DFT results

According to r2SCAN, a lanthanum dopant on a silicon site in 4H-silicon carbide (4H phase, silicon k position, net charge -1 on the defect) has an on-site force constant of La along the softest direction of 19.7 eV/Å², a La self-force constant in the principal direction of intermediate stiffness of 19.7 eV/Å² and a La self-force constant along the stiffest principal axis of 20.8 eV/Å².

At the PBEsol level, lanthanum on a lattice site in cubic diamond (carbon) (charge state -1) (remark: from a small supercell, whose images affect the defect strongly) shows an on-site IFC of La (isotropic) of 33.0 eV/Å².

At the r2SCAN level, a lanthanum dopant on a boron site in cubic boron arsenide in F4̄3m (neutral charge state, relaxed off-site La configuration) (remark: rough, as an atom is too loosely held to be harmonic; its structure depends on the supercell's size) shows an on-site force constant of La along the softest direction of 10.2 eV/Å², a La self-force constant in the principal direction of intermediate stiffness of 23.2 eV/Å² and a La self-force constant along the stiffest principal axis of 23.3 eV/Å².

At the PBEsol level, La on Al's site in wurtzite AlN in P63mc (neutral) (remark: from a small supercell, whose images affect the defect strongly) shows an on-site force constant of La along the softest direction of 19.2 eV/Å², a La self-force constant in the principal direction of intermediate stiffness of 19.3 eV/Å² and a La self-force constant along the stiffest principal axis of 19.3 eV/Å².

According to HSE06, La on Ga's site in zinc-blende GaP in F-43m (neutral) (remark: from a small supercell, whose images affect the defect strongly) has an on-site IFC of La (isotropic) of 10.0 eV/Å².

According to HSE06, a lanthanum dopant on a zinc site in ZnInGaO₄ (indium gallium zinc oxide) in R3m (ordered cell, defect charge +1) (remark: its small supercell probably lowers the symmetry) has an on-site force constant of La along the softest direction of 14.9 eV/Å², a La self-force constant in the principal direction of intermediate stiffness of 15.1 eV/Å² and a La self-force constant along the stiffest principal axis of 22.0 eV/Å².